Relaxed structures from a DFT study of In on Si's site at the C core of the 90° Shockley partial in SiC (F-43m)

They can include metastable forms and reference structures, such as a clean host or a free molecule. Learned potentials proposed many of the starting structures, and made any amorphous part.

The defect in the dipole's cell (C288InSi287, charge -1), relaxed in r2SCAN:
576
Lattice="15.0888 -15.1411 0.0158 16.9147 15.1411 -0.0209 0 0 12.3218" pbc="T T T"
Si 17.457 -12.284 0.011
C 12.051 -10.414 0.011
Si 13.834 -9.779 0.01
C 8.441 -7.877 0.018
C 13.817 -7.885 0.008
Si 15.601 -7.255 0.007
C 15.625 -5.365 0.012
C 20.925 -5.379 0.002
Si 6.6 -4.692 0.011
Si 17.41 -4.735 0.011
C 22.752 -2.897 0.02
C 27.85 -2.917 0.009
C 6.524 -2.802 0.006
C 17.532 -2.844 0.003
Si 2.875 -2.194 0.012
Si 14.033 -2.199 0.001
C 2.616 -0.308 0.033
C 14.295 -0.316 0.001
Si 0.81 0.322 0.005
Si 6.05 0.361 0.016
C 16.28 2.211 -0.004
C 27.268 2.16 0.009
Si 18.081 2.844 -0.006
Si 29.042 2.83 -0.004
Si 12.826 2.895 -0.002
C 18.155 4.736 0
C 23.547 4.693 0.032
C 12.87 4.76 0.004
Si 25.35 5.336 0.006
Si 9.354 5.367 -0.003
Si 14.631 5.377 0.001
Si 19.95 5.36 0.005
C 9.359 7.202 0.02
C 14.641 7.254 0.005
C 19.967 7.258 0.002
Si 11.111 7.846 0.026
Si 16.402 7.888 -0.001
Si 21.755 7.892 0.007
C 16.369 9.775 -0.004
C 21.731 9.793 -0.004
Si 12.848 10.352 0.017
Si 18.13 10.411 -0.007
C 18.032 12.3 -0.014
Si 14.472 12.907 -0.016
Si 22.716 -4.796 0.053
Si 10.916 0.495 0.136
Si 23.543 2.768 0.071
C 11.124 9.711 0.07
Si 24.521 -2.324 0.168
C 25.06 -0.495 0.612
Si 8.815 0.502 1.165
C 26.594 -0.493 1.32
C 9.409 -2.733 1.448
C 13.052 -12.934 1.548
C 14.737 -10.406 1.549
C 20.031 -10.367 1.529
Si 16.506 -9.77 1.547
C 11.126 -7.886 1.548
C 16.488 -7.884 1.545
C 21.779 -7.882 1.536
Si 12.926 -7.254 1.548
Si 18.262 -7.249 1.542
C 12.957 -5.353 1.549
C 18.286 -5.368 1.543
C 7.548 -5.295 1.548
Si 20.066 -4.753 1.54
Si 9.365 -4.66 1.508
Si 14.762 -4.73 1.548
C 20.147 -2.866 1.538
C 14.874 -2.837 1.548
Si 21.925 -2.27 1.548
Si 11.338 -2.154 1.525
Si 16.695 -2.203 1.538
C 22.171 -0.373 1.491
C 16.935 -0.315 1.526
Si 18.762 0.313 1.497
Si 30.174 0.312 1.513
C 3.26 2.229 1.533
C 13.65 2.216 1.539
C 18.96 2.204 1.529
C 8.45 2.313 1.465
Si 15.427 2.849 1.539
Si 20.793 2.814 1.536
Si 4.983 2.906 1.516
Si 10.205 2.934 1.527
C 15.498 4.736 1.54
C 20.844 4.719 1.545
C 26.242 4.669 1.54
C 10.23 4.775 1.544
Si 6.7 5.404 1.506
Si 11.994 5.374 1.546
Si 17.276 5.37 1.54
C 17.294 7.261 1.54
Si 13.755 7.87 1.549
Si 19.072 7.895 1.54
C 19.045 9.791 1.535
Si 15.474 10.395 1.54
Si 20.822 10.434 1.535
C 15.375 12.281 1.525
Si 17.111 12.932 1.524
C 16.889 14.823 1.52
Si 14.814 -12.295 1.551
Si 11.129 -9.803 1.553
Si 23.555 -7.298 1.553
Si 7.543 -7.227 1.56
C 23.548 -5.449 1.588
Si 25.299 -4.844 1.63
C 3.826 -2.811 1.556
Si 26.966 -2.332 1.556
Si 5.61 -2.142 1.568
C 5.337 -0.257 1.613
C 11.758 -0.305 1.587
Si 3.481 0.345 1.564
Si 13.502 0.326 1.556
Si 26.267 2.728 1.554
Si 22.652 5.335 1.57
C 12.001 7.234 1.56
C 22.666 7.259 1.551
C 13.735 9.747 1.555
C 25.265 -2.996 1.715
C 24.383 2.113 1.66
Si 23.92 0.233 1.873
C 9.093 -0.28 2.892
Si 8.602 -2.105 3.021
C 29.28 -0.336 3.013
Si 21.339 0.272 3.018
Si 27.4 0.263 2.966
Si 7.58 2.946 3.014
C 7.583 4.799 3.041
C 15.715 -12.925 3.09
Si 17.465 -12.284 3.093
C 12.048 -10.422 3.089
C 17.395 -10.401 3.086
Si 13.833 -9.782 3.088
Si 19.151 -9.758 3.08
C 8.439 -7.882 3.097
C 13.82 -7.887 3.086
C 19.131 -7.887 3.081
Si 15.606 -7.256 3.084
Si 20.899 -7.271 3.078
Si 10.233 -7.23 3.084
C 15.639 -5.366 3.083
C 20.9 -5.414 3.083
C 10.251 -5.302 3.071
Si 22.672 -4.847 3.091
Si 12.073 -4.705 3.086
Si 17.429 -4.735 3.081
Si 6.652 -4.634 3.094
C 22.673 -3.016 3.087
C 27.852 -2.905 3.103
C 12.161 -2.807 3.095
C 17.531 -2.846 3.078
C 6.646 -2.668 3.092
Si 2.868 -2.195 3.089
Si 14.021 -2.191 3.089
Si 19.325 -2.223 3.075
C 2.625 -0.305 3.088
C 14.296 -0.308 3.11
C 19.545 -0.331 3.055
Si 0.823 0.325 3.071
Si 10.868 0.338 3.09
Si 16.104 0.325 3.084
C 11.021 2.222 3.059
C 16.285 2.213 3.077
C 21.656 2.164 3.097
C 27.242 2.164 3.067
C 5.823 2.351 3.068
Si 12.793 2.848 3.075
Si 18.086 2.844 3.073
Si 29.031 2.819 3.062
C 12.854 4.727 3.082
C 18.159 4.739 3.078
C 23.544 4.686 3.13
Si 25.349 5.33 3.088
Si 9.35 5.39 3.073
Si 14.623 5.36 3.081
Si 19.955 5.366 3.083
C 9.348 7.241 3.081
C 14.639 7.24 3.084
C 19.977 7.271 3.08
Si 11.115 7.841 3.101
Si 16.402 7.882 3.081
Si 21.77 7.91 3.086
C 11.105 9.694 3.129
C 16.374 9.77 3.077
C 21.763 9.833 3.076
Si 12.837 10.354 3.094
Si 18.131 10.409 3.074
C 18.029 12.298 3.065
Si 14.467 12.915 3.057
Si 6.014 0.502 3.215
Si 23.53 2.76 3.188
Si 24.355 -2.352 3.268
C 23.844 -0.511 3.734
Si 8.107 0.508 4.249
C 22.302 -0.495 4.404
C 8.44 2.315 4.548
C 13.037 -12.938 4.623
Si 14.807 -12.3 4.628
C 14.732 -10.41 4.629
C 20.03 -10.364 4.63
Si 11.146 -9.781 4.63
Si 16.503 -9.773 4.627
C 11.135 -7.873 4.623
C 16.485 -7.888 4.625
C 21.781 -7.881 4.619
Si 18.258 -7.253 4.622
Si 23.556 -7.288 4.632
Si 7.542 -7.229 4.637
Si 12.931 -7.249 4.624
C 12.962 -5.354 4.619
C 18.28 -5.375 4.621
C 23.55 -5.432 4.613
C 7.547 -5.299 4.633
Si 20.06 -4.767 4.624
Si 9.362 -4.663 4.623
Si 14.764 -4.731 4.619
C 20.132 -2.89 4.617
C 3.808 -2.83 4.624
C 14.88 -2.841 4.621
C 9.401 -2.736 4.619
Si 21.906 -2.326 4.611
Si 26.959 -2.277 4.633
Si 16.695 -2.203 4.618
Si 5.575 -2.143 4.629
C 26.733 -0.381 4.55
C 16.937 -0.317 4.619
Si 3.419 0.337 4.647
Si 13.438 0.337 4.647
Si 18.741 0.317 4.601
Si 30.152 0.309 4.572
C 3.254 2.229 4.622
C 13.639 2.218 4.621
C 18.948 2.21 4.616
Si 15.425 2.846 4.617
Si 20.773 2.829 4.619
Si 26.336 2.806 4.639
Si 4.979 2.911 4.62
Si 10.199 2.889 4.594
C 10.225 4.746 4.601
C 15.496 4.733 4.622
C 20.837 4.73 4.626
C 26.277 4.713 4.623
Si 22.645 5.346 4.65
Si 6.702 5.402 4.593
Si 11.989 5.362 4.623
Si 17.276 5.366 4.62
C 12 7.226 4.632
C 17.293 7.257 4.621
C 22.663 7.264 4.631
Si 13.755 7.864 4.624
Si 19.071 7.89 4.621
C 13.738 9.738 4.62
C 19.041 9.783 4.615
Si 15.474 10.396 4.613
Si 20.816 10.425 4.615
C 15.375 12.286 4.602
Si 17.112 12.933 4.602
C 16.89 14.825 4.585
Si 25.309 -4.834 4.679
C 25.279 -2.977 4.74
Si 11.295 -2.157 4.651
C 5.163 -0.282 4.682
C 11.577 -0.275 4.695
C 24.555 2.144 4.743
Si 24.986 0.256 4.96
C 7.825 -0.286 5.96
Si 21.51 0.279 6.042
Si 22.715 -4.796 6.149
Si 8.319 -2.138 6.093
C 19.631 -0.333 6.099
C 29.362 -0.339 6.127
Si 27.565 0.261 6.084
C 21.687 2.177 6.131
C 5.874 2.253 6.144
Si 7.588 2.932 6.101
C 7.58 4.784 6.126
Si 9.354 5.367 6.136
C 9.359 7.201 6.132
C 18.032 12.3 6.147
Si 14.472 12.907 6.143
C 15.707 -12.927 6.171
Si 17.457 -12.284 6.173
C 12.05 -10.415 6.171
C 17.393 -10.398 6.168
Si 13.833 -9.78 6.17
Si 19.148 -9.741 6.163
C 8.44 -7.878 6.178
C 13.816 -7.885 6.166
C 19.134 -7.87 6.163
Si 15.6 -7.256 6.164
Si 20.909 -7.251 6.163
Si 10.238 -7.24 6.164
C 15.624 -5.365 6.157
C 20.925 -5.38 6.166
C 10.268 -5.328 6.15
Si 6.6 -4.692 6.173
Si 12.086 -4.717 6.161
Si 17.409 -4.736 6.153
C 22.749 -2.896 6.18
C 27.852 -2.919 6.167
C 6.524 -2.803 6.167
C 12.193 -2.826 6.161
C 17.529 -2.844 6.155
Si 2.875 -2.194 6.172
Si 14.033 -2.199 6.162
Si 19.333 -2.222 6.151
C 2.615 -0.308 6.193
C 14.295 -0.316 6.164
Si 0.81 0.322 6.166
Si 16.095 0.322 6.152
Si 6.05 0.361 6.177
C 16.28 2.211 6.159
C 27.266 2.158 6.168
C 11.074 2.339 6.153
Si 18.081 2.844 6.156
Si 23.542 2.764 6.226
Si 29.04 2.829 6.155
Si 12.826 2.895 6.161
C 18.155 4.736 6.162
C 23.547 4.69 6.19
C 12.87 4.76 6.166
Si 25.35 5.334 6.166
Si 14.631 5.377 6.164
Si 19.95 5.36 6.166
C 14.641 7.254 6.167
C 19.967 7.258 6.164
Si 11.113 7.844 6.171
Si 16.402 7.888 6.161
Si 21.755 7.892 6.168
C 11.127 9.707 6.182
C 16.369 9.775 6.158
C 21.731 9.793 6.158
Si 12.849 10.351 6.154
Si 18.13 10.411 6.155
Si 24.519 -2.329 6.335
Si 10.916 0.496 6.299
C 25.055 -0.497 6.774
Si 8.814 0.503 7.325
C 23.661 -5.522 7.516
C 26.591 -0.495 7.48
C 9.409 -2.733 7.609
C 22.165 -0.343 7.636
C 8.449 2.315 7.626
C 13.049 -12.936 7.708
Si 14.811 -12.297 7.712
C 14.732 -10.409 7.709
C 20.029 -10.372 7.69
Si 11.128 -9.803 7.713
Si 16.5 -9.775 7.708
C 11.126 -7.886 7.708
C 16.478 -7.89 7.703
C 21.776 -7.882 7.698
Si 12.926 -7.255 7.708
Si 18.249 -7.254 7.703
Si 23.567 -7.313 7.676
Si 7.543 -7.227 7.72
C 12.959 -5.354 7.707
C 18.244 -5.372 7.681
C 7.549 -5.294 7.708
Si 20.022 -4.764 7.699
Si 9.366 -4.66 7.669
Si 14.765 -4.732 7.704
C 20.139 -2.869 7.692
C 3.825 -2.811 7.717
C 14.876 -2.839 7.707
Si 26.963 -2.336 7.715
Si 11.339 -2.153 7.687
Si 16.697 -2.207 7.699
Si 21.915 -2.238 7.702
Si 5.61 -2.143 7.729
C 11.758 -0.303 7.75
C 16.938 -0.318 7.687
Si 3.48 0.344 7.725
Si 13.502 0.326 7.719
Si 18.767 0.311 7.659
Si 30.172 0.311 7.673
C 3.259 2.227 7.694
C 13.65 2.217 7.702
C 18.962 2.203 7.689
Si 26.265 2.73 7.714
Si 15.427 2.849 7.701
Si 20.796 2.812 7.694
Si 4.982 2.903 7.676
Si 10.202 2.942 7.685
C 15.497 4.736 7.703
C 20.846 4.718 7.704
C 26.242 4.67 7.701
C 10.222 4.787 7.698
Si 22.653 5.334 7.729
Si 6.697 5.406 7.668
Si 11.989 5.379 7.705
Si 17.276 5.369 7.702
C 11.992 7.24 7.716
C 17.293 7.26 7.702
C 22.667 7.258 7.711
Si 13.748 7.873 7.708
Si 19.071 7.894 7.702
C 13.722 9.749 7.71
C 19.043 9.79 7.698
Si 15.466 10.395 7.699
Si 20.821 10.434 7.697
C 15.373 12.28 7.686
Si 17.109 12.93 7.685
C 16.887 14.82 7.679
Si 25.319 -4.852 7.751
C 5.336 -0.257 7.774
C 24.384 2.12 7.817
C 25.267 -3.002 7.873
Si 23.915 0.246 8.033
C 9.093 -0.279 9.053
Si 27.4 0.263 9.127
C 17.382 -10.417 9.247
Si 13.83 -9.784 9.248
Si 19.135 -9.776 9.241
C 13.816 -7.89 9.247
C 19.099 -7.924 9.242
Si 15.601 -7.259 9.245
Si 20.855 -7.287 9.239
Si 10.235 -7.229 9.245
C 20.665 -5.486 9.241
C 15.631 -5.37 9.244
C 10.254 -5.302 9.232
Si 12.078 -4.705 9.247
Si 17.419 -4.74 9.242
C 17.532 -2.85 9.239
C 22.663 -2.817 9.234
Si 19.33 -2.227 9.235
Si 8.602 -2.104 9.182
C 2.623 -0.307 9.248
C 19.552 -0.333 9.217
C 29.279 -0.336 9.173
Si 0.82 0.32 9.232
Si 16.108 0.322 9.246
Si 21.348 0.281 9.183
C 11.017 2.231 9.22
C 16.288 2.211 9.238
C 27.24 2.166 9.228
C 5.822 2.349 9.229
Si 18.089 2.841 9.234
Si 29.029 2.818 9.223
Si 7.579 2.948 9.175
Si 12.791 2.853 9.236
C 12.849 4.732 9.244
C 18.161 4.737 9.239
C 7.58 4.799 9.202
Si 25.351 5.332 9.249
Si 9.344 5.401 9.233
Si 14.619 5.362 9.242
Si 19.957 5.363 9.244
C 14.632 7.243 9.246
C 9.339 7.251 9.242
C 19.977 7.269 9.241
Si 16.397 7.883 9.242
Si 21.771 7.909 9.247
C 16.365 9.77 9.238
C 21.763 9.833 9.237
Si 18.126 10.408 9.235
C 18.027 12.297 9.226
Si 14.464 12.915 9.218
C 15.709 -12.932 9.25
Si 17.459 -12.293 9.253
C 12.047 -10.422 9.25
C 8.44 -7.88 9.258
In 22.674 -4.887 9.252
Si 6.652 -4.635 9.255
C 27.85 -2.903 9.265
C 12.164 -2.808 9.256
C 6.646 -2.668 9.253
Si 2.867 -2.197 9.25
Si 14.025 -2.193 9.25
C 14.298 -0.31 9.271
Si 10.866 0.343 9.251
C 21.658 2.173 9.258
C 23.546 4.69 9.291
Si 11.105 7.848 9.262
C 11.093 9.699 9.29
Si 12.825 10.356 9.256
Si 24.356 -2.31 9.426
Si 6.014 0.501 9.376
Si 23.534 2.765 9.35
C 23.857 -0.458 9.905
Si 8.106 0.509 10.41
C 22.311 -0.447 10.594
C 26.738 -0.376 10.714
Si 30.152 0.308 10.733
C 8.439 2.317 10.709
C 16.889 14.823 10.747
C 13.035 -12.939 10.785
Si 14.805 -12.303 10.789
C 14.729 -10.413 10.79
C 20.028 -10.368 10.791
Si 11.148 -9.778 10.791
Si 16.498 -9.778 10.787
C 11.137 -7.871 10.785
C 16.476 -7.893 10.788
C 21.778 -7.879 10.779
Si 18.247 -7.258 10.782
Si 23.567 -7.303 10.831
Si 7.543 -7.229 10.798
Si 12.932 -7.249 10.786
C 12.965 -5.354 10.783
C 18.241 -5.377 10.804
C 7.548 -5.298 10.794
Si 20.018 -4.775 10.785
Si 9.363 -4.662 10.784
Si 14.769 -4.732 10.785
C 20.132 -2.891 10.781
C 3.808 -2.83 10.785
C 14.883 -2.843 10.784
C 9.402 -2.735 10.78
Si 21.904 -2.287 10.771
Si 26.956 -2.274 10.794
Si 11.296 -2.156 10.811
Si 16.7 -2.207 10.78
Si 5.575 -2.143 10.789
C 5.162 -0.283 10.843
C 16.941 -0.319 10.781
Si 3.418 0.335 10.808
Si 13.439 0.338 10.807
Si 18.747 0.315 10.763
C 3.252 2.227 10.783
C 13.638 2.219 10.78
C 18.951 2.208 10.778
Si 15.425 2.846 10.777
Si 20.777 2.827 10.784
Si 26.34 2.815 10.802
Si 4.978 2.909 10.781
Si 10.196 2.897 10.757
C 15.495 4.734 10.781
C 20.839 4.729 10.789
C 26.28 4.719 10.784
C 10.218 4.759 10.769
Si 22.646 5.347 10.811
Si 6.699 5.404 10.753
Si 11.984 5.369 10.786
Si 17.275 5.366 10.78
C 11.99 7.233 10.799
C 17.292 7.257 10.78
C 22.664 7.265 10.792
Si 13.748 7.867 10.788
Si 19.07 7.889 10.781
C 13.723 9.741 10.789
C 19.039 9.782 10.775
Si 15.465 10.396 10.776
Si 20.815 10.424 10.775
C 15.372 12.286 10.764
Si 17.11 12.932 10.764
Si 25.327 -4.837 10.877
C 25.275 -2.972 10.898
C 11.577 -0.273 10.854
C 24.562 2.165 10.913
C 23.658 -5.508 11.004
Si 24.995 0.281 11.128
C 7.825 -0.286 12.121
Si 21.519 0.28 12.214
Si 27.569 0.263 12.246
C 15.707 -12.927 12.332
C 17.393 -10.398 12.329
Si 19.148 -9.741 12.322
C 19.134 -7.869 12.323
Si 10.239 -7.239 12.326
Si 20.909 -7.25 12.318
C 10.268 -5.327 12.312
Si 12.087 -4.716 12.323
C 12.193 -2.826 12.321
Si 19.337 -2.221 12.31
Si 8.319 -2.138 12.253
C 19.635 -0.332 12.265
C 29.364 -0.339 12.29
Si 16.095 0.322 12.311
C 21.688 2.177 12.307
C 5.874 2.253 12.305
C 11.074 2.339 12.313
Si 7.588 2.932 12.262
C 7.58 4.784 12.288
